Simulation summary

## ZnCd2C3N6 (C2/m)
PBEsol results
bulk modulus B: 105 GPa

## NaZn2AlS4 (I-42m, tetragonal)
PBEsol results
bulk modulus B: 62 GPa